Calculated properties

low-density amorphous InGaZnO4 (4.75 g/cm³), Ga atom (bonded to 4 O; 3.57 Å from the defect) at an O vacancy holding one H (charge -1; as H on metal; the missing O was bonded to 2 In, 1 Ga and 1 Zn; nearest metals Ga at 1.7 Å, Zn at 2.6 Å, In at 2.6 Å, In at 3.0 Å and Zn at 3.4 Å) / r2SCAN (remark: not checked against measurements; a learned potential made the glass; it may ionize in a larger cell; metals trap two of the electrons, and in HSE06 such forms are almost never as stable as charge +1; includes a lasting rearrangement of the glass; without the cell's charged background, about 0.2 eV higher per unit of positive charge; with the core hole its sign may differ) / Ga 1s binding energy shift in the initial-state approximation, relative to the Ga mean in the pristine film -0.20 eV / ΔE_B(Ga 1s, initial state) with respect to the same site in the defect-free cell 0.18 eV